1. Cd6S5Se (P1), As substituting for S (site 2 of 3), 1 in 15: DFT (r2SCAN) a-axis lattice constant 5.967 Å, cell parameter along the b axis 7.209 Å, c-axis length 8.389 Å, mean dopant-site bond length (CN = 4) 2.619 Å, relative variation of the volume per atom 0.643 %
2. YSc2 (P-3m1), Hf substituting for Y, 1 in 9: DFT (r2SCAN) a-axis lattice constant 3.384 Å, c-axis length 8.202 Å, mean dopant-site bond length (CN = 12) 3.322 Å, relative variation of the volume per atom -1.588 %